tetragonal Sr$_{2}$CuO$_{4}$ (space group I4/mmm) by PBEsol+D3(BJ) → heat of formation -2.0 eV/atom
tetragonal SiPtO$_{4}$ (space group I4$_{1}$md) by GGA-PBEsol → heat of formation -1.6 eV/atom